Q: What does DFT (r2SCAN) give for La8CuAu2 [C2/m]?
A: The formation energy per atom is -0.4 eV per atom.

Task: estimate the DFT (r2SCAN) result for AgAlAu2Sr [I-4m2].
Answer: formation energy per atom -0.5 eV per atom

Task: estimate the DFT (r2SCAN) result for La2NiIn10 [I4/mmm].
Answer: formation energy per atom -0.3 eV per atom

Task: estimate the DFT (r2SCAN) result for HgFe(SCN)4 [I-4].
Answer: formation energy per atom 0.1 eV per atom